PBE run on Au₅Ag (P2/m, No. 10) finished: distance from silver to the closest atom in its first coordination shell = 2.905 Å, distance from Ag to its farthest first-shell neighbor = 2.959 Å
PBE run on W₃Ag (P2/m, No. 10) finished: distance from silver to the closest atom in its first coordination shell = 2.701 Å, distance from Ag to its farthest first-shell neighbor = 3.257 Å
PBEsol run on Co₂AgPd (P2/m, No. 10) finished: distance from silver to the closest atom in its first coordination shell = 2.646 Å, distance from Ag to its farthest first-shell neighbor = 2.658 Å
PBEsol run on Ag₃Cu₃Sn₂ (Pm, No. 6) finished: distance from silver to the closest atom in its first coordination shell = 2.693 Å, distance from Ag to its farthest first-shell neighbor = 3.127 Å